DFT results

- a single Ta adatom on Ru(0001): r2SCAN+rVV10 nearest-neighbor Ru distance at the saddle point of the minimum-barrier hop 2.31 Å, saddle-point height over the outermost atom of the clean surface, lowest-energy hopping path 1.79 Å, q_Bader at the saddle point of the easiest hop 0.85 e, unsigned Hirshfeld spin moment of the adatom in the transition state for the easiest hop 0.00 μ_B